DFT results

1. BiNa2Rb (#59), (010) face, 10.8 Å thin film: GGA-PBEsol ionization energy 2.80 eV